DFT results

Compound & Method & Remark & Reaction enthalpy at 298 K [eV] \\
\hline
reaction RuCp2(g) + 10 NH3(g) → Ru(s) + 10 HCN(g) + 15 H2(g) & ωB97M(2) with measured sublimation enthalpies & the same calculation in ωB97M-V missed its lab check & 16.94 \\